Calculated properties

| compound | functional | nearest-neighbour Rh–Rh spacing (minimum) [Å] |
|---|---|---|
| Σ5 (670)/(9-20)[001] asymmetric tilt grain boundary in fcc Rh | r²SCAN | 2.39 |